Simulation summary

- hcp Ru (11-21)[1-100] symmetric tilt grain boundary containing Ta, most energetically favourable site, 1 impurity atom per 0.84 nm²: r2SCAN nearest Ru neighbour distance from the Ta solute 2.59 Å, Bader charge of solute Ta 1.40 e, Ta solute Voronoi volume 14.3 Å^3